- H in W containing 10 ppm Hf at 295 °C: PBE with harmonic solubility and trapping log₁₀ of the apparent Sieverts' constant K_S in mol/(m³·√Pa) -9.15